Calculated properties

Calculations on CdAg2GeSe4 (No. 7) with HSE06 hybrid DFT yield a Young's modulus of 41.1 GPa, a shear modulus of elasticity of 15 GPa, a modulus of volume elasticity of 47 GPa and a universal elastic anisotropy index A^U of 0.24.
With HSE06 hybrid DFT, we obtain for AlSr3As3 (No. 64) a Young's modulus of 63.4 GPa, a shear modulus of elasticity of 25 GPa, a modulus of volume elasticity of 46 GPa and a universal elastic anisotropy index A^U of 0.11.
With HSE06 hybrid DFT, we obtain for ordered ZnSe0.75S0.25 (No. 215) a Young's modulus of 78.9 GPa, a shear modulus of elasticity of 30 GPa and a modulus of volume elasticity of 65 GPa.
With HSE06 hybrid DFT, we obtain for wurtzite-stannite CdCu2SiS4 a Young's modulus of 78.7 GPa, a shear modulus of elasticity of 30 GPa, a modulus of volume elasticity of 72 GPa and a universal elastic anisotropy index A^U of 0.22.
Calculations on Zn2MgSe3 (No. 36) with HSE06 hybrid DFT yield a Young's modulus of 61.9 GPa, a shear modulus of elasticity of 23 GPa and a modulus of volume elasticity of 57 GPa.
With HSE06 hybrid DFT, we obtain for GaCuTeS (No. 9) a Young's modulus of 80.9 GPa, a shear modulus of elasticity of 31 GPa and a modulus of volume elasticity of 63 GPa.
With HSE06 hybrid DFT, we obtain for InBiS2 (No. 11) a Young's modulus of 41.9 GPa, a shear modulus of elasticity of 16 GPa and a modulus of volume elasticity of 47 GPa.
With HSE06 hybrid DFT, we obtain for ZnAg2GeTe4 (No. 82) a Young's modulus of 45.9 GPa, a shear modulus of elasticity of 17 GPa, a modulus of volume elasticity of 43 GPa and a universal elastic anisotropy index A^U of 0.77.
Calculations on CdAsP (No. 24) with HSE06 hybrid DFT yield a Young's modulus of 65.1 GPa, a shear modulus of elasticity of 26 GPa and a modulus of volume elasticity of 46 GPa.